TiZr2S5Se (#8) | rev-vdW-DF2 | E_onset (α = 10 μm⁻¹) 1.151 eV | reflectivity R(λ = 589 nm) 41.23 % | real refractive index (589 nm) 3.240 | k (589 nm) 2.018 | real refractive index (193 nm) 1.606 | k (193 nm) 1.967